Crystal  Space group  Case  Theory  Remark  Result
Al2Cu3Te6  R3  -  HSE06  doubtful: it includes the strain energy of another functional's geometry  energy of formation -0.26 eV per atom
FeRhPdZn  F-43m  Al substituting for Fe, 1 in 8  r²SCAN  -  substitution energy -1.75 eV
AgAlZr  Cmcm  -  r²SCAN  -  lattice constant a 3.147 Å; lattice constant b 16.12 Å; lattice constant c 4.357 Å; density 6.793 g/cm³; mean distance to the nearest neighbour 2.719 Å; shortest distance between two atoms 2.593 Å
ordered Hg0.25Zn0.75S  P-43m  In_Hg defect, 1 in every 4 substituted  PBEsol  -  substitution energy 0.32 eV